formula	symmetry	functional	mean bond length at the Zn site for 7-fold coordination [angstrom]
orthorhombic CaMg₅ZnCu	Imm2	r2SCAN meta-GGA	2.809